DFT results

* CaGe3S4 [Pm], neutral S vacancy (site 4 of 4), 32-atom cell: HSE06 hybrid DFT theoretical largest spacing between adjacent energy levels near the Fermi level 0.892 eV, theoretical energy separation between the highest filled and lowest empty states 0.892 eV
* Sc2Pd2Ga [Immm], (100) surface, 8.5 Å thick: r2SCAN meta-GGA mean nearest-neighbor separation 2.619 angstrom, slab thickness between the outermost nuclei 6.622 angstrom, separation of the closest pair of atoms 2.528 angstrom
* MnP-type PtSi, substitutional Ga on the Si site (Ga_Si), x_Ga = 25%: LAK electronic DOS in a window of about ±0.4 eV centered on the Fermi energy 0.213 states/eV per atom
* RuPt2 [I4/mmm], (001) surface, 11.7 Å film: HISS electronic DOS in a window of about ±0.2 eV centered on the Fermi energy 0.829 states/eV per atom
* Ti2Rh2CoCuAl2 [P-4m2], substitutional Ge on the Al site (Ge_Al), on 1 of 8 sublattice sites: SevenNet-0 (machine-learned potential) substitution energy E_sub 0.70 eV
* FeCu4SeS3 [Cm]: PBEsol+DMFT theoretical energy band gap 0.00 eV
* La2O [P4/mmm], neutral vacancy on the O sublattice (V_O), supercell size: 24 atoms, chemical potential limit: La-rich: r²SCAN+rVV10 defect formation enthalpy ΔHf 0.69 eV
* inverse Heusler Fe2CoSi: HISS electronic DOS in a window of about ±0.4 eV centered on the Fermi energy 0.589 states/eV per atom, spin polarization near the Fermi level -58.72 %, largest single-site spin moment (m_max) 3.060 μ_B
* PuOs2Si2 [I4/mmm]: PBEsol+SOC theoretical energy band gap 0.00 eV
* Rb5CuSb2 [R-3m]: LC-ωPBE theoretical largest spacing between adjacent energy levels near the Fermi level 5.696 eV, theoretical energy separation between the highest filled and lowest empty states 5.696 eV
* NbRhPt3, (001)-oriented film, ~8 Å thick ({110} of the parent tetragonal lattice), outermost Nb replaced by Ta: HSEsol electronic DOS in a window of about ±0.2 eV centered on the Fermi energy 0.504 states/eV per atom
* Au3Ag12Cu [P4/mmm], substitutional Hg on the Au site (Hg_Au) (site 1 of 2), on 1 of 6 sublattice sites: HSE06 hybrid DFT electronic DOS in a window of about ±0.4 eV centered on the Fermi energy 0.245 states/eV per atom
* GaAlNP [Pmc21], (110) surface, 9.1 Å film: r²SCAN+D3(BJ)-ATM E_surf 0.93 J m⁻²
* KCrO2 [P6_3/mmc], (11-20) surface, 4.6 Å thick: DFT (PBEsol) (remark: not the ground state) theoretical energy band gap 0.00 eV
* MgY2Te4 [C2/m], (010) surface, 10.6 Å thick: HSE06 hybrid DFT E_surf 0.50 J m⁻²
* AuNi5Te8 [I-4m2], Zn substituting for Ni (4-fold site), 1 in 10: MS1 electronic DOS in a window of about ±0.4 eV centered on the Fermi energy 0.587 states/eV per atom
* Pt3Cu2Al10 [I4/mmm], neutral interstitial H (H_i), 30-atom supercell: r²SCAN+SOC electronic DOS in a window of about ±0.4 eV centered on the Fermi energy 0.324 states/eV per atom
* NbWIrO9 [P3], neutral Nb interstitial (Nb_i), 36-atom supercell: DFT-LDA electronic DOS in a window of about ±0.4 eV centered on the Fermi energy 0.357 states/eV per atom
* CaLa2Ag6 [P6/mmm], (10-10) surface, 14.3 Å thick: r2SCAN meta-GGA electronic DOS in a window of about ±0.2 eV centered on the Fermi energy 0.704 states/eV per atom
* HgZn5Se3Te3 [P3m1], S substituting for Se (site 2 of 3), 1 in 12: HSE06 hybrid DFT theoretical largest spacing between adjacent energy levels near the Fermi level 1.152 eV, theoretical energy separation between the highest filled and lowest empty states 1.152 eV
* TaNb2W2Mo, (100) film, about 10 Å thick (on the ordered crystal's own axes), with Co for the outermost Mo: r2SCAN meta-GGA theoretical energy band gap 0.00 eV
* Zr2PtGe2 [C2/m], (001) surface, 17.4 Å thick: r2SCAN meta-GGA work function φ 3.71 eV
* TlAsTe2 [R3m], neutral antisite As on the Te sublattice (As_Te) (site 2 of 2), 28-atom supercell: HSE06 hybrid DFT theoretical largest spacing between adjacent energy levels near the Fermi level 0.633 eV, theoretical energy separation between the highest filled and lowest empty states 0.000 eV [lab value: undoped TlAsTe2 (amorphous): optical gap 0.62 eV (300 K)]
* orthorhombic Ga2Se3 [Imm2], Cd substituting for Ga, 1 in 18: r²SCAN+rVV10 theoretical largest spacing between adjacent energy levels near the Fermi level 1.155 eV, theoretical energy separation between the highest filled and lowest empty states 0.000 eV [lab value: undoped Ga2Se3 (β, Cc): band gap 1.96 eV (300 K, indirect, electroabsorption)]
* Au3Cu [C2/m], substitutional Hg on the Au site (Hg_Au) (site 2 of 3), on 1 of 24 sublattice sites: DFT (PBEsol) substitution energy E_sub 0.23 eV
* ZnInGeAs3 [Cm], (010) surface, 8.2 Å thick: DFT (PBEsol) ionisation energy 4.87 eV
* MnRhIrSi [F-43m]: PET-OMat-S (machine-learned potential) average volume per atom 13.5 Å³ per atom
* CoPt2Cu [R3m], (11-20) surface, 8.0 Å film: PET-OMat-S (machine-learned potential) E_surf 2.08 J m⁻²
* YCo2Zn [R3m]: HISS electronic DOS in a window of about ±0.2 eV centered on the Fermi energy 0.269 states/eV per atom, spin polarization near the Fermi level 73.55 %, largest single-site spin moment (m_max) 1.990 μ_B
* Mn3GeC [I4/mcm], substitutional N on the C site (N_C), on 1 of 8 sublattice sites: HSE12s (remark: doubtful: the result may owe much to the strain of another method's geometry) electronic DOS in a window of about ±0.4 eV centered on the Fermi energy 0.476 states/eV per atom, spin polarization near the Fermi level -29.96 %, net spin magnetisation per cell 81.94 μ_B, largest single-site spin moment (m_max) 3.631 μ_B
* Si4CGe3 [I-42m], (100) surface, 13.1 Å thick: PET-OMat-S (machine-learned potential) E_surf 1.28 J m⁻²
* NaLaSe2 [R-3m], neutral vacancy on the La sublattice (V_La), 52 atoms per supercell, pure elements as reference: MACE-MPA-0 (machine-learned potential) defect formation enthalpy ΔHf 5.95 eV